Computed values

Ni/β-Mo2N(001) (single adatom, clean surface), prior to any reaction with the substrate by GGA-PBEsol (remark: the same calculation in r2SCAN+rVV10 missed its lab check) → binding energy against the free atom (positive if bound) 4.86 eV
one Fe atom on suspended single-layer h-BN with a 21.8° tilt GB made of 5-7 rings, N-N bonded by HSE06+rVV10 on r2SCAN+rVV10 geometries (remark: not checked against measurements; a trap on the path costs more to leave; from below, a trap on the path costs more to leave) → barrier to pass through the sheet from where it lands (from above) 1.09 eV, barrier to pass through the sheet from where it lands (from below) 1.04 eV
hydroxyl-terminated α-Al2O3(0001) at a bridging OH coverage of 15.3 nm⁻², C atom (bonded to 3 H and Al; one of 2 alike) of intact adsorbed AlHMe2, adsorbate coverage of 0.73 per nm² by HSE06 ΔSCF on r2SCAN+rVV10 geometries (remark: its lab check passed, but had no case like this) → core-level C 1s binding energy (from the vacuum level of the adsorbate-free surface, calibrated to one measured line) 287.62 eV
NiSi (space group Pnma), off-center N on the Ni site by PBEsol + defect scattering theory (remark: not checked against measurements) → residual resistivity in the dilute limit (averaged over directions) 26.5 μΩ cm per at.%
the reaction SiH2OCH3* → CH3O* + SiH2* on Si-terminated ZrSi2(021) (axes c < a < b) by rev-vdW-DF2 → O-Si distance in the transition state (breaking bond) 2.30 Å, magnitude of the transition state's imaginary frequency (rigid slab) 133 cm-1, net Bader charge on the adsorbate in the transition state -0.92 e, zero-point correction to the forward barrier -0.04 eV
amorphous In-Ga mixed oxide with a molar In-to-Ga ratio of 3:1, O atom (bonded to 1 In and 2 Ga; 2.69 Å from the defect) at an O vacancy holding one H (charge +1; as H on metal; the missing O was bonded to 3 In and 1 Ga; nearest metals In at 2.0 Å, In at 2.2 Å, In at 2.3 Å, Ga at 2.9 Å and In at 3.7 Å) by r²SCAN (remark: not checked against measurements; a learned potential made the glass; without the cell's charged background, about 0.2 eV higher per unit of positive charge; with the core hole its sign may differ) → initial-state O 1s binding-energy shift (relative to its element's mean in the defect-free film) -0.17 eV, initial-state O 1s binding-energy shift (relative to the same atom without the defect) -0.04 eV
gaseous dichlorodimethylsilane (SiMe2Cl2), Si atom (bonded to 2 C and 2 Cl), single molecule in vacuum by r2SCAN+rVV10 → bond length Si-C 1.85 Å, bond length Si-Cl 2.06 Å
the gas-phase reaction V(iPr)Cl3 → VCl3 + iPr by a collision-limit estimate on CCSD(T)//PBE0-D3(BJ) (remark: not checked against measurements; the program warned about an electronic state) → log10 of an upper bound on the high-pressure rate constant in s⁻¹ (200 °C) -2.3, log10 of an upper bound on the high-pressure rate constant in s⁻¹ (300 °C) 1.5, log10 of an upper bound on the high-pressure rate constant in s⁻¹ (400 °C) 4.1
surface reaction AlClF2_ads → AlClF_ads + F_ads on CoAl(110), Al/Co termination by rev-vdW-DF2 (remark: this method missed its lab check) → activation barrier from the adsorbed reactant 0.77 eV, energy of the transition state relative to the gas-phase reactant -1.24 eV
P2 adsorbed on Al3Sc(111) exposing both Al and Sc atoms by rev-vdW-DF2 → shortest bond from adsorbate P to surface Al 2.42 Å, shortest bond from adsorbate P to surface Sc 2.64 Å, P-P bond length within the adsorbate 2.29 Å
B substituting for Si at the metastable form of the coincidence interface of tetragonal MoSi2(110) with O-terminated α-quartz SiO2(0001), substituting on the most compressed Si site, one solute atom per 1.59 nm², matched at 9:7 surface cells, rotated by 19°, SiO2 strained by 4.4% and 4% by r²SCAN (remark: not checked against measurements; an idealized interface, with no sites tried inside the SiO2; the partner has distorted; the clean interface may be only metastable; the host has moments that may be an artifact) → segregation energy from a substitutional site in bulk MoSi2 (negative if bound) -0.55 eV
the reaction acac* + H2O* → Hacac* + OH* on Mo(110), Hacac: acetylacetone (enol), acac: acetylacetonate by rev-vdW-DF2 (remark: not checked against measurements) → reaction energy (each species adsorbed separately) -0.20 eV
In-Ga-Zn oxide (amorphous, 3:1:2 metal atomic ratio), O atom (bonded to 1 In, 1 Ga and 1 Zn; 2.91 Å from the defect) at an O vacancy holding one H (charge +1; as H on metal; the missing O was bonded to 3 In and 1 Zn; nearest metals Zn at 2.0 Å, In at 2.2 Å, In at 2.5 Å, In at 2.5 Å and In at 3.6 Å) by r²SCAN (remark: not checked against measurements; a learned potential made the glass; without the cell's charged background, about 0.2 eV higher per unit of positive charge; with the core hole its sign may differ) → initial-state O 1s binding-energy shift (relative to its element's mean in the defect-free film) 0.05 eV, initial-state O 1s binding-energy shift (relative to the same atom without the defect) 0.04 eV
Al vacancy on Al-terminated D023 Al3Zr(112), bulk-truncated surface, most stable termination by r2SCAN + transition-state theory with r2SCAN vibrations (remark: this method missed its lab check on pure metals' adatoms; a lower path may exist; may include the magnetism of the slab's underside) → log10 of the defect's own diffusion coefficient in cm²/s at 300 °C (across [-110]) -13.4, log10 of the surface mass-transport diffusivity δD in cm³/s at 100 °C (across [-110], stoichiometric crystal) -44.5, log10 of the surface mass-transport diffusivity δD in cm³/s at 300 °C (across [-110], stoichiometric crystal) -32.1, log10 of the surface mass-transport diffusivity δD in cm³/s at 400 °C (across [-110], stoichiometric crystal) -28.7
a-SiO2 with OH coverage of 4.1 nm⁻², N atom (in C4H13N2Si; bonded to 2 C and Si; accepting an H bond from O) of the adsorbed product of the step O-H* + SiH(NMe2)3 → O-SiH(NMe2)2* + HNMe2, adsorbate coverage of 0.69 per nm² by HSE06 ΔSCF on r2SCAN+rVV10 geometries (remark: not checked against measurements; one small patch, and a learned potential made the glass; the surface is metastable, as it has a lower form; the product may have lower forms) → core-level N 1s binding-energy shift (relative to N bonded to 2 C and Si in gaseous SiH(NMe2)3) 0.89 eV
amorphous Ga-Zn oxide (Ga:Zn = 5:1), Ga atom (bonded to 5 O at 1.86 to 2.02 Å), defect-free, quenched sample 1 by LAK on r2SCAN geometries (remark: such values missed their lab check; a learned potential made the glass) → quadrupole coupling C_Q of ⁷¹Ga 15.2 MHz